{"compound": "amorphous InGaZnO4 (cooled at 270 K/ps)", "system": "24 Zn atoms, defect-free, quenched sample 6", "method": "HSE06 on r2SCAN geometries", "remark": "such values missed their lab check; a learned potential made the glass", "mean size of the quadrupole coupling C_Q of ⁶⁷Zn (over all) [MHz]": 25.4, "mean size of the quadrupole coupling C_Q of ⁶⁷Zn (over the 19 bonded to 4 O) [MHz]": 24.9, "mean size of the quadrupole coupling C_Q of ⁶⁷Zn (over the 4 bonded to 5 O) [MHz]": 22.1}